We ran HSE06 hybrid DFT on NbMo2W (space group Ama2) and found that its formation energy is 0.07 eV/atom.
We ran DFT-LDA on Pt₂Ga₂Al (space group P3̄m1) and found that its formation energy is -0.75 eV/atom.
When Ti₂Bi₅Se₁₂ (space group C2/m) is calculated with DFT-LDA, the formation energy is -0.46 eV/atom.
When ZrTiPd (space group I4mm) is calculated with HSE06 hybrid DFT (remark: doubtful: it includes the strain energy of another functional's geometry), the formation energy is -0.51 eV/atom.
When TiHfN₂ (space group R3̄m) is calculated with PET-OMAD-S (machine-learned potential), the formation energy is -1.93 eV/atom.
When InAlTe₃ (space group C2/m) is calculated with DFT-LDA (remark: doubtful: it includes the strain energy of another functional's geometry), the formation energy is -0.24 eV/atom.
We ran r2SCAN meta-GGA on BaGa₄Al₃ (space group P4/mmm) and found that its formation energy is -0.26 eV/atom.
We ran MS0 on VNO (space group I4₁md) and found that its formation energy is -1.45 eV/atom.